Formula; Space group; System; Theory; Average volume per atom [Å^3/atom]
GaAl3P3Sb; Cm; at a pressure of 1 GPa; HSE; 22.2